First-principles data

Si: the Si(001) surface with 1 Sb, 1 Si and 3 H added, structure 8f566d
functional: PBEsol
total energy change from the initial state: -1.98 eV